Calculated properties

Q: What does r2SCAN give for Na2InAlTe4 (I-4)?
A: The shear modulus G is 7 GPa and the Young modulus is 19 GPa.

Q: What does r2SCAN give for GaHf4N2 (P6_3/mmc, no. 194)?
A: The shear modulus G is 111 GPa and the Young modulus is 277 GPa.

Task: estimate the r2SCAN result for SC16 GaAs (Pa-3, no. 205).
Answer: shear modulus G 52 GPa and Young modulus 124 GPa
In experiments on GaAs (F-43m), the shear modulus is 46.6 GPa and the Young's modulus is 123 GPa.

Q: What does r2SCAN+rVV10 give for MnMgF6 (R-3, no. 148)?
A: The shear modulus G is 41 GPa and the Young modulus is 91 GPa.

Task: estimate the r2SCAN result for Bi8AuPt3 (R-3, no. 148).
Answer: shear modulus G 29 GPa and Young modulus 78 GPa

Q: What does r2SCAN+rVV10 give for Sc2NH (P3m1, no. 156)?
A: The shear modulus G is 85 GPa and the Young modulus is 209 GPa.

Q: What does r2SCAN give for Zn3Rh4As (P4/mmm, no. 123)?
A: The shear modulus G is 76 GPa and the Young modulus is 203 GPa.

Q: What does r2SCAN give for Sn3Cu2Pr2 (Cmcm, no. 63)?
A: The shear modulus G is 49 GPa and the Young modulus is 121 GPa.

Task: estimate the r2SCAN+rVV10 result for InAgTeSe (I2_12_12_1, no. 24).
Answer: shear modulus G 13 GPa and Young modulus 35 GPa

Q: What does r2SCAN+U give for Mn4Cu3SrO12 (Im-3, no. 204)?
A: The shear modulus G is 129 GPa and the Young modulus is 322 GPa.

Task: estimate the r2SCAN+U+rVV10 result for rhombohedral FeBiO3 (R3c, no. 161).
Answer: shear modulus G 50 GPa and Young modulus 132 GPa

Q: What does r2SCAN give for Sc4CaO6 (C2/m, no. 12)?
A: The shear modulus G is 96 GPa and the Young modulus is 237 GPa.

Task: estimate the r2SCAN result for Sc12Ni5Al (Immm).
Answer: shear modulus G 32 GPa and Young modulus 84 GPa

Task: estimate the r2SCAN+rVV10 result for Nb2TiZnO8 (C2/c, no. 15).
Answer: shear modulus G 72 GPa and Young modulus 192 GPa

Task: estimate the r2SCAN result for Al4SiO7 (Pmn2_1, no. 31).
Answer: shear modulus G 30 GPa and Young modulus 78 GPa

Task: estimate the r2SCAN result for InZr4N (P2/m, no. 10).
Answer: shear modulus G 55 GPa and Young modulus 142 GPa